With r2SCAN0, we obtain for Bi2Al4O9 (space group Pbam, no. 55) a formation energy from the elements of -2.7 eV per atom.